First-principles data

Compound & Symmetry & Functional & Resistivity temperature coefficient α at 300 K [% per K] & Specific electrical resistance at 77 K [μΩ·cm] & ρ$_{wire}$ (8 nm, 300 K, best of three axes) [μΩ·cm] & Electronic mean free path λ at T = 300 K weighted by contribution to the current [nm] & Drude lifetime τ$_{D}$ at T = 300 K [fs] & Electron thermal conductivity k$_{e}$ at 300 K (WF law) [W/mK] \\
\hline
LaPtGe$_{2}$ & Cmcm, no. 63 & PBEsol + spin-orbit coupling & 0.35 & 7.3 & 41 & 5.6 & 8.4 & 20 \\
Li3Hg & Fm-3m & PBEsol + spin-orbit coupling & 0.36 & 4.2 & 34 & 4.9 & 5.6 & 33 \\
ZrRhSi & Pnma & r2SCAN meta-GGA & 0.37 & 11 & 75 & 2.4 & 7.1 & 9.9 \\
Pt5ZnP & P4/mmm & r2SCAN meta-GGA & 0.35 & 3.7 & 35 & 9.5 & 13 & 39 \\